Computed values

compound; symmetry; case; method; result
wolfram (W); Im-3m; substitutional V (W site) at the 1/2⟨111⟩ dislocation of screw character, Burgers vector 1/2⟨111⟩, line along ⟨111⟩, one defect per 8.2 Å of line; DFT (PBEsol); "nearest-neighbor distance of V in the bulk 2.71 Å; Löwdin charge of V in the bulk 0.33 e"
palladium (Pd); Fm-3m; Pd-site V impurity at the edge dislocation (b = 1/2⟨110⟩), Burgers vector 1/2⟨110⟩, line along ⟨112⟩, glide plane (111), one defect per 9.5 Å of line; DFT (PBEsol); "nearest-neighbor distance of V in the bulk 2.68 Å; Löwdin charge of V in the bulk 0.45 e"
carborundum (SiC); F-43m; vanadium on the silicon site at the undissociated screw dislocation, Burgers vector 1/2⟨110⟩, line along ⟨110⟩, core structure: glide set, reconstructed with a double period, one defect per 12.3 Å of line; DFT (r2SCAN); "nearest-neighbor distance of V in bulk, q = +1 1.92 Å; Löwdin charge of V in the bulk, charge state +1 1.18 e"